Within DD-PBE0 on HSE06 geometries, the (Ge_Si–V_Si) defect complex in silicon-I (charge +1, spin 1/2, about Cs symmetry, nucleus: Si with 3 Si at 2.34 to 2.37 Å, 3.86 Å from the atom with the most spin, mean of 2 alike) (remark: sensitive to the k-mesh) is found to have a ∫(ρ↑ − ρ↓) dV over the atom's Voronoi cell of 0.025 electrons.